wurtzite InN (space group P6_3mc), Ce substitutional on In; hybrid DFT (HSE06) (remark: a further charge may be stable; this method missed its lab check); highest stable defect charge state: 1 e; lower end of the stable charge-state range: 0.00 e
neutral Li atom interacting with a neutral Nb atom in vacuum, lowest electronic state found, relative to the separate atoms; scalar-relativistic MP2 (remark: not checked against measurements); V(r = 1.4 Å): 5.217 eV; V(r = 1.5 Å): 3.797 eV; V(r = 1.6 Å): 2.656 eV; V(r = 1.8 Å): 0.921 eV; V(r = 2 Å): -0.002 eV
amorphous ternary oxide containing gallium and zinc in a mole ratio of 5 to 1, Ga atom (neighbours O at 1.84, 1.87, 1.91, 1.97 and 2.08 Å; nearest metal Ga at 2.89 Å; 4.48 Å from the defect) at an O vacancy (charge +1; the missing O was bonded to 1 Ga and 2 Zn; nearest metals Ga at 1.9 Å, Zn at 2.3 Å, Zn at 2.5 Å, Ga at 3.3 Å and Ga at 3.5 Å); DFT (r2SCAN) (remark: a learned potential made the glass; this form is never the stable one in HSE06); integrated s spin density within the atom's PAW sphere: 0.002 electrons; p component of the local spin magnetization in the PAW sphere: 0.002 electrons; spin-up minus spin-down d occupation in the atom's PAW sphere: 0.001 electrons
a-Si3N4 with 4.3 NH2/nm² and 4.3 NH/nm², reaction N-H* + Hf(NO3)4 → N-Hf(NO3)3* + HNO3 at a full inhibitor layer of acetic acid (bound by AcOH + NH2* → C2H3O2* + NH3; 4.3 per nm²), less one molecule per cell,, 1.16 nm² cell; r²SCAN+rVV10 (remark: one patch of a glass that a learned potential made; the slab has a lower form); reacting H-O distance at the transition state: 1.12 Å; reacting Hf-N distance at the transition state: 2.21 Å; reacting N-H distance at the transition state: 1.47 Å; transition-state Hf-O distance of the reacting pairs, shorter of the two: 2.38 Å; transition-state Hf-O distance of the reacting pairs, longer of the two: 3.31 Å
wurtzite AlN, Sn substitutional on Al, in its lowest form at each charge; hybrid DFT (HSE06) (remark: not checked against measurements); lowest principal value of the elastic dipole tensor for q = +1, EF = E_VBM (positive = expansive): 6.6 eV; elastic dipole tensor, middle principal component, q = +1, EF at VBM, positive if the defect expands the lattice: 6.6 eV; maximum principal elastic dipole, charge +1, EF − E_VBM = 0 (positive for expansion): 15.7 eV
shorted MIM capacitor with a wurtzite Al0.67Sc0.33N(0001) dielectric and Pt(111) electrodes, 8 cation planes thick, ordered alloy with zigzag chains of the rarer cation, fcc Pt strained to fit the film, abrupt single-domain model, with Al in place of all the outermost cations at its top interface, polarized toward the top interface; LDA on r²SCAN+rVV10 geometries (remark: the same calculation in HSE06 missed its lab check); electron injection barrier at the electrode from which the polarization points away: 1.40 eV; EC − EF at the interface that the polarisation points towards: 1.53 eV; p-type Schottky barrier with polarisation pointing away from the interface: 1.31 eV; p-type Schottky barrier with polarisation pointing towards the interface: 1.17 eV
Pb2ZrTiO6 (space group R3m), W on Pb's site, on the 3a site with 9 O neighbours at a mean 2.77 Å; hybrid DFT (HSE06) (remark: spin-orbit coupling matters here, and is left out; less sure for a partly filled d or f shell; the host's gap is unsure); charge-state transition level (4+/3+) referenced to the VBM: 2.52 eV; charge-state transition level (4+/3+) under the CBM: 1.41 eV; charge-state transition level (3+/2+) referenced to the VBM: 2.77 eV; charge-state transition level (3+/2+) under the CBM: 1.16 eV; charge-state transition level (2+/0) referenced to the VBM: 2.90 eV; charge-state transition level (2+/0) under the CBM: 1.03 eV
gas-phase reaction PdCp2 + H2O → PdCp(OH) + CpH; ωB97M-V//PBE0-D3(BJ) (remark: not checked against measurements; the saddle lies below the separated products; a ground state's spin is unsure; the barrier from the reactants' complex may be much higher); one-step activation enthalpy at 298 K relative to the separated reactants: 121.9 kJ/mol; one-step Gibbs free energy barrier at 298 K and 1 bar relative to the separated reactants: 162 kJ/mol; one-step Gibbs free energy barrier at 500 K and 1 bar relative to the separated reactants: 190 kJ/mol; one-step Gibbs free energy barrier at 700 K and 1 bar relative to the separated reactants: 219 kJ/mol
the gas-phase dissociation MoO2Cl(OtBu) → MoOCl(OtBu) + O; r²SCAN-D4//ωB97X-D3(BJ) (remark: not checked against measurements); bond dissociation energy at 0 K: 6.67 eV
aqueous cleavage of the Si-Cl bond of Si(SiH3)3-Cl (a cluster model of silicon after a halogen's etch) by HO2⁻ (keeping its O-O bond), 3 further explicit waters, etchant at 1 mol/L, associative path; LC-ωPBE-D3(BJ)/SMD//B3LYP-D4 (remark: this method missed its lab check; the change with temperature is unreliable; rough, as its top isn't a saddle); log10 of the per-bond transition state theory rate in s⁻¹ at 80 °C in 1 M etchant: 5.4
the reaction CH3C(C)CH3* → CH3C(C)CH2* + H* on Ni(111); harmonic transition-state theory on RPBE//rev-vdW-DF2; log10 kf(200 °C) in s⁻¹: 2.8; log10 kf(300 °C) in s⁻¹: 4.5; log10 kf(400 °C) in s⁻¹: 5.7; log₁₀(k_−1/s⁻¹), reverse step, per site with θ = 1 for each reacting adsorbate, T = 300 °C: 8.0
Ca4In2N (space group I4_1/amd), r2SCAN structure; LAK; ⟨vF⟩: 5.21 ×10⁵ m/s